DFT results

formula, space group, system, method, remark, electronic density of states near the Fermi level (within about 0.4 eV) [states/eV per atom]
NbW3S7Se, No. 156, "As substituting for S (AsS) (site 1 of 7), 1 in 21", rev-vdW-DF2, "doubtful: the average over energy may be far from the value at the Fermi level itself, and can even change the other way", 0.229